First-principles data

| crystal | symmetry | case | method | remark | result |
|---|---|---|---|---|---|
| TiGeO4 | Cmmm | neutral germanium-site vacancy (VGe), 24-atom cell | r2SCAN | - | net μ_spin per cell 4 μB; largest atomic spin magnetic moment 0.885 μB |
| GeC5Si2(010) surface | Cm | 7.5 Å film | r2SCAN | - | surface energy γ 2.6 J/m^2 |
| H2MnO2 | - | 2D sheet | RPBE | - | largest atomic spin magnetic moment 4.636 μB |
| ordered Hf0.5Zr0.5S2 | P-3m1 | - | r2SCAN+D3(BJ) | - | cell length a 3.647 Å; lattice parameter c 11.69 Å |
| PbSi5C6(10-10) surface | P31m | 4.8 Å film | PBE | - | VBM depth below vacuum 5.4 eV |
| magnesium mercury zinc sulfide (MgHg3Zn2S6) | P3m1 | - | PBE | - | cell length a 4.064 Å; lattice parameter c 20.10 Å |
| SnGe3 | R3m | As substituting for Ge (next to 1 Ge and 3 Sn), 1 in 21 | PBE | doubtful | electronic density of states near the Fermi level (within about 0.4 eV) 0.136 states/eV per atom |
| TiSiO4 | C2/m | neutral titanium-site vacancy (VTi), 36-atom cell | PBE | - | net μ_spin per cell 0.000 μB; largest atomic spin magnetic moment 0.000 μB |